DFT results

r2SCAN+rVV10 run on polar Pca2_1 Hf0.5Zr0.5O2(001) slab between the Ti faces of two TiN(111) electrodes shorted together, 8 cation planes thick, ordered alloy, at -1% biaxial strain, rock-salt TiN strained to fit the film, abrupt single-domain model, polarization counted from cubic fluorite (remark: the same calculation in HSE06 missed its lab check) finished: Schottky barrier for electrons ΦBn (P away from the contact) = 1.04 eV, n-type SBH (polarization into the interface) = 0.92 eV, hole barrier Φh at the interface with negative bound polarization charge = 3.61 eV, hole barrier Φh at the interface with positive bound polarization charge = 3.73 eV
LDA on r2SCAN+rVV10 geometries run on a shorted capacitor of polar (Pca21) Hf0.5Zr0.5O2 (001) between Mo(110) electrodes, 8 cation planes thick, ordered alloy, at +2% biaxial strain, bcc Mo strained to fit the film, abrupt single-domain model, polarization counted from cubic fluorite (remark: the same calculation in HSE06 missed its lab check) finished: Schottky barrier for electrons ΦBn (P away from the contact) = 1.26 eV, n-type SBH (polarization into the interface) = 1.17 eV, hole barrier Φh at the interface with negative bound polarization charge = 2.71 eV, hole barrier Φh at the interface with positive bound polarization charge = 2.80 eV
PBEsol on r2SCAN+rVV10 geometries run on a shorted capacitor of wurtzite AlN (0001) between Nb(110) electrodes, 8 cation planes thick, bcc Nb strained to fit the film, abrupt single-domain model (remark: the same calculation in HSE06 missed its lab check) finished: Schottky barrier for electrons ΦBn (P away from the contact) = 1.80 eV, n-type SBH (polarization into the interface) = 2.26 eV, hole barrier Φh at the interface with negative bound polarization charge = 2.44 eV, hole barrier Φh at the interface with positive bound polarization charge = 1.98 eV
PBEsol on r2SCAN+rVV10 geometries run on Mo(110)/P21/c-HfO2(001)/Mo(110) heterostructure in short circuit, 8 cation planes thick, clamped to the polar phase's lattice, twofold axis a along the polar phase's long axis, bcc Mo strained to fit the film, abrupt single-domain model (remark: the same calculation in HSE06 missed its lab check) finished: electron barrier height averaged over both interfaces = 1.08 eV, ΦBp (mean of top and bottom interfaces) = 2.96 eV
PBEsol on r2SCAN+rVV10 geometries run on shorted MIM capacitor with a wurtzite ZnO(0001) dielectric and Pt(111) electrodes, 8 cation layers, fcc platinum pseudomorphic to the film, single ferroelectric domain, abrupt junctions (remark: the same calculation in HSE06 missed its lab check; carriers spilled into the film in r2SCAN+rVV10, so barriers and fields reflect a pinned band edge, not the interface) finished: Schottky barrier for electrons ΦBn (P away from the contact) = -0.41 eV, n-type SBH (polarization into the interface) = 0.18 eV, hole barrier Φh at the interface with negative bound polarization charge = 1.12 eV, hole barrier Φh at the interface with positive bound polarization charge = 0.53 eV
LDA on r2SCAN+rVV10 geometries run on shorted FeCAP made of (111)-oriented Pca21 Hf0.5Zr0.5O2 and Ru(0001) electrodes, 6 cation planes thick, ordered alloy, hcp Ru strained to fit the film, abrupt single-domain model, polarization counted from cubic fluorite, with Nb in place of all the outermost cations and 1/2 O added for each outermost cation at its top interface, polarized toward the top interface (remark: the same calculation in HSE06 missed its lab check; the film became distorted at an interface) finished: Schottky barrier for electrons ΦBn (P away from the contact) = 1.60 eV, n-type SBH (polarization into the interface) = 1.48 eV, hole barrier Φh at the interface with negative bound polarization charge = 2.44 eV, hole barrier Φh at the interface with positive bound polarization charge = 2.55 eV
HSE06 band edges on the r2SCAN+rVV10 line-up run on polar Pca2_1 ZrO2(001) slab between the Ta faces of two TaN(111) electrodes shorted together, 8-cation-layer film, NaCl-type TaN coherently strained to it, single domain, atomically abrupt interfaces, cubic fluorite as the polarization reference (remark: this method missed its lab check; an electrode reconstructed) finished: Schottky barrier for electrons ΦBn (P away from the contact) = 1.30 eV, n-type SBH (polarization into the interface) = 1.88 eV, hole barrier Φh at the interface with negative bound polarization charge = 4.26 eV, hole barrier Φh at the interface with positive bound polarization charge = 3.68 eV
PBEsol on r2SCAN+rVV10 geometries run on a shorted capacitor of wurtzite Al0.67Sc0.33N (0001) between Si-ended CoSi2(111) electrodes, 8 cation planes thick, ordered alloy with zigzag chains of the rarer cation, fluorite-type CoSi2 strained to fit the film, abrupt single-domain model (remark: the same calculation in HSE06 missed its lab check; an electrode reconstructed) finished: Schottky barrier for electrons ΦBn (P away from the contact) = 0.73 eV, n-type SBH (polarization into the interface) = 0.87 eV, hole barrier Φh at the interface with negative bound polarization charge = 2.10 eV, hole barrier Φh at the interface with positive bound polarization charge = 1.97 eV
LDA on r2SCAN+rVV10 geometries run on a shorted capacitor of tetragonal (P4mm) BaTiO3 (001) between VN(001) electrodes, 17 cation planes thick, ending in TiO2, rock-salt VN strained to fit the film, abrupt single-domain model (remark: the same calculation in HSE06 missed its lab check; carriers spilled into the film in r2SCAN+rVV10, so barriers and fields reflect a pinned band edge, not the interface) finished: Schottky barrier for electrons ΦBn (P away from the contact) = -0.13 eV, n-type SBH (polarization into the interface) = -0.24 eV, hole barrier Φh at the interface with negative bound polarization charge = 1.90 eV, hole barrier Φh at the interface with positive bound polarization charge = 2.01 eV
PBEsol with a finer k-mesh on r2SCAN+rVV10 geometries run on shorted FeCAP made of (001)-oriented Pca21 Hf0.5Zr0.5O2 and W(110) electrodes, abrupt single-domain model, ordered alloy of 8 cation layers, bcc W coherently strained to the film, cubic fluorite as the polarization reference, full Al substitution of the terminal cations and 1/2 O vacancies per terminal cation at the top interface, polarized upward (remark: the same calculation in HSE06 missed its lab check) finished: Schottky barrier for electrons ΦBn (P away from the contact) = 1.38 eV, n-type SBH (polarization into the interface) = 1.27 eV, hole barrier Φh at the interface with negative bound polarization charge = 2.67 eV, hole barrier Φh at the interface with positive bound polarization charge = 2.77 eV
r2SCAN+rVV10 run on shorted FeCAP made of (001)-oriented Pca21 ZrO2 and Zr(0001) electrodes, 8 cation layers, hexagonal close-packed Zr strained into lattice match with the film, sharp-interface monodomain model, P relative to Fm-3m fluorite (remark: the same calculation in HSE06 missed its lab check; the electrode is strained by up to 6.2%; an electrode reconstructed) finished: Schottky barrier for electrons ΦBn (P away from the contact) = 0.57 eV, n-type SBH (polarization into the interface) = 0.75 eV, hole barrier Φh at the interface with negative bound polarization charge = 3.80 eV, hole barrier Φh at the interface with positive bound polarization charge = 3.62 eV
PBEsol with a finer k-mesh on r2SCAN+rVV10 geometries run on (0001)-oriented wurtzite-type Al0.75Sc0.25N between Ti-terminated TiB2(0001) electrodes at zero bias, 8-cation-layer monodomain film, minority cations ordered in zigzag chains, sharp interfaces, AlB2-structure TiB2 electrodes strained to the film lattice (remark: the same calculation in HSE06 missed its lab check; the electrode is strained by up to 6.8%) finished: Schottky barrier for electrons ΦBn (P away from the contact) = 1.00 eV, n-type SBH (polarization into the interface) = 1.37 eV, hole barrier Φh at the interface with negative bound polarization charge = 2.65 eV, hole barrier Φh at the interface with positive bound polarization charge = 2.28 eV
RPBE on r2SCAN+rVV10 geometries run on a shorted capacitor of wurtzite Al0.67Sc0.33N (0001) between Al(111) electrodes, 8 cation planes thick, ordered alloy with zigzag chains of the rarer cation, fcc Al strained to fit the film, abrupt single-domain model, with 1/3 F added for each outermost cation at its top interface, polarized toward the top interface (remark: the same calculation in HSE06 missed its lab check; an electrode reconstructed) finished: Schottky barrier for electrons ΦBn (P away from the contact) = 0.66 eV, n-type SBH (polarization into the interface) = 0.59 eV, hole barrier Φh at the interface with negative bound polarization charge = 2.21 eV, hole barrier Φh at the interface with positive bound polarization charge = 2.27 eV
TASK on r2SCAN+rVV10 geometries run on shorted MIM capacitor with a wurtzite Al0.67Sc0.33N(0001) dielectric and Pt(111) electrodes, 8 cation planes thick, ordered alloy with zigzag chains of the rarer cation, fcc Pt strained to fit the film, abrupt single-domain model, with Si in place of all the outermost cations at its top interface, polarized toward the top interface (remark: the same calculation in HSE06 missed its lab check; an electrode reconstructed) finished: Schottky barrier for electrons ΦBn (P away from the contact) = 2.19 eV, n-type SBH (polarization into the interface) = 2.94 eV, hole barrier Φh at the interface with negative bound polarization charge = 1.69 eV, hole barrier Φh at the interface with positive bound polarization charge = 0.94 eV
LDA on r2SCAN+rVV10 geometries run on shorted SrMoO3(001)/BaTiO3(001)/SrMoO3(001) MFM stack (tetragonal P4mm ferroelectric, MoO2 electrode termination), film: 17 cation layers, termination: BaO, electrodes: SrMoO3 (cubic perovskite) strained to the film, model: abrupt single-domain (remark: the same calculation in HSE06 missed its lab check; carriers spilled into the film in r2SCAN+rVV10, so barriers and fields reflect a pinned band edge, not the interface) finished: Schottky barrier for electrons ΦBn (P away from the contact) = 0.14 eV, n-type SBH (polarization into the interface) = -0.33 eV, hole barrier Φh at the interface with negative bound polarization charge = 1.62 eV, hole barrier Φh at the interface with positive bound polarization charge = 2.09 eV
r2SCAN+rVV10 run on a shorted capacitor of tetragonal (P4mm) PbTiO3 (001) between TiN(001) electrodes, 17 cation planes thick, ending in PbO, rock-salt TiN strained to fit the film, abrupt single-domain model (remark: the same calculation in HSE06 missed its lab check; the electrode is strained by up to 8.1%; carriers spilled into the film in r2SCAN+rVV10, so barriers and fields reflect a pinned band edge, not the interface) finished: Schottky barrier for electrons ΦBn (P away from the contact) = -0.11 eV, n-type SBH (polarization into the interface) = -0.05 eV, hole barrier Φh at the interface with negative bound polarization charge = 2.15 eV, hole barrier Φh at the interface with positive bound polarization charge = 2.09 eV
PBEsol on r2SCAN+rVV10 geometries run on a shorted capacitor of tetragonal (P4mm) BaTiO3 (001) between Pt(001) electrodes, 17 cation planes thick, ending in BaO, at -2% biaxial strain, fcc Pt strained to fit the film, abrupt single-domain model (remark: the same calculation in HSE06 missed its lab check; a band edge may be pinned at the Fermi level) finished: Schottky barrier for electrons ΦBn (P away from the contact) = 0.29 eV, n-type SBH (polarization into the interface) = 0.72 eV, hole barrier Φh at the interface with negative bound polarization charge = 1.58 eV, hole barrier Φh at the interface with positive bound polarization charge = 1.15 eV
PBEsol on r2SCAN+rVV10 geometries run on shorted SrRuO3(001)/BaTiO3(001)/SrRuO3(001) MFM stack (tetragonal P4mm ferroelectric, RuO2 electrode termination), 17 cation planes thick, ending in BaO, cubic perovskite SrRuO3 strained to fit the film, abrupt single-domain model, with La in place of all the outermost cations at its top interface, polarized away from the top interface (remark: the same calculation in HSE06 missed its lab check; sensitive to spin; a band edge is near the Fermi level in r2SCAN+rVV10, so carriers may spill into the film) finished: Schottky barrier for electrons ΦBn (P away from the contact) = 0.20 eV, n-type SBH (polarization into the interface) = -0.03 eV, hole barrier Φh at the interface with negative bound polarization charge = 1.63 eV, hole barrier Φh at the interface with positive bound polarization charge = 1.86 eV
RPBE on r2SCAN+rVV10 geometries run on shorted MIM structure with iridium-terminated IrAl(001) plates and a (001)-oriented P4mm PbTiO3 insulator, thickness 17 cation planes, terminated by TiO2, IrAl in the CsCl structure strained to match the ferroelectric, abrupt junctions, single-domain state (remark: the same calculation in HSE06 missed its lab check; the electrode is strained by up to 8.3%; carriers spilled into the film in r2SCAN+rVV10, so barriers and fields reflect a pinned band edge, not the interface) finished: Schottky barrier for electrons ΦBn (P away from the contact) = 0.56 eV, n-type SBH (polarization into the interface) = -0.25 eV, hole barrier Φh at the interface with negative bound polarization charge = 1.18 eV, hole barrier Φh at the interface with positive bound polarization charge = 2.00 eV
HSE06 band edges on the r2SCAN+rVV10 line-up run on polar Pca2_1 Hf0.5Zr0.5O2(001) slab between the W faces of two WN(0001) electrodes shorted together, idealized single-domain stack with sharp interfaces, ordered alloy film of 8 cation planes, its in-plane lattice imposed on WN (NiAs prototype), polarization taken as the change from cubic fluorite (remark: this method missed its lab check; the electrode is strained by up to 7.2%) finished: Schottky barrier for electrons ΦBn (P away from the contact) = 2.57 eV, n-type SBH (polarization into the interface) = 2.52 eV, hole barrier Φh at the interface with negative bound polarization charge = 3.22 eV, hole barrier Φh at the interface with positive bound polarization charge = 3.27 eV
PBEsol with a finer k-mesh on r2SCAN+rVV10 geometries run on a shorted capacitor of tetragonal (P4mm) BaTiO3 (001) between TiN(001) electrodes, 16 cation planes thick, ending in TiO2 below and BaO above, rock-salt TiN strained to fit the film, abrupt single-domain model, polarized away from the top interface (remark: the same calculation in HSE06 missed its lab check; the electrode is strained by up to 6.1%; carriers spilled into the film in r2SCAN+rVV10, so barriers and fields reflect a pinned band edge, not the interface; rough, as the potential in the film isn't linear) finished: Schottky barrier for electrons ΦBn (P away from the contact) = -0.52 eV, n-type SBH (polarization into the interface) = -0.03 eV, hole barrier Φh at the interface with negative bound polarization charge = 2.34 eV, hole barrier Φh at the interface with positive bound polarization charge = 1.86 eV
HSE06 band edges on the r2SCAN+rVV10 line-up run on polar Pca2_1 ZrO2(001) slab between the Ti faces of two TiN(111) electrodes shorted together, 8-cation-layer film, NaCl-type TiN coherently strained to it, single domain, atomically abrupt interfaces, cubic fluorite as the polarization reference (remark: this method missed its lab check; a band edge is near the Fermi level in r2SCAN+rVV10, so carriers may spill into the film) finished: Schottky barrier for electrons ΦBn (P away from the contact) = 1.26 eV, n-type SBH (polarization into the interface) = 0.64 eV, hole barrier Φh at the interface with negative bound polarization charge = 4.31 eV, hole barrier Φh at the interface with positive bound polarization charge = 4.93 eV
spin-polarized r2SCAN+rVV10 on geometries relaxed without spin run on shorted SrRuO3(001)/PbTiO3(001)/SrRuO3(001) MFM stack (tetragonal P4mm ferroelectric, SrO electrode termination), 17 cation planes thick, ending in TiO2, cubic perovskite SrRuO3 strained to fit the film, abrupt single-domain model, with Hf in place of all the outermost cations at its top interface, polarized away from the top interface (remark: the same calculation in HSE06 missed its lab check; sensitive to spin; carriers spilled into the film in r2SCAN+rVV10, so barriers and fields reflect a pinned band edge, not the interface) finished: Schottky barrier for electrons ΦBn (P away from the contact) = 0.82 eV, n-type SBH (polarization into the interface) = -0.33 eV, hole barrier Φh at the interface with negative bound polarization charge = 1.15 eV, hole barrier Φh at the interface with positive bound polarization charge = 2.30 eV
PBEsol with a finer k-mesh on r2SCAN+rVV10 geometries run on capacitor at V = 0 (film: wurtzite AlN (0001), both electrodes: TiC (111) with Ti termination), single-domain film of 8 cation layers, sharp interfaces, rocksalt TiC electrodes strained to the film lattice (remark: the same calculation in HSE06 missed its lab check) finished: Schottky barrier for electrons ΦBn (P away from the contact) = 1.72 eV, n-type SBH (polarization into the interface) = 2.45 eV, hole barrier Φh at the interface with negative bound polarization charge = 2.52 eV, hole barrier Φh at the interface with positive bound polarization charge = 1.80 eV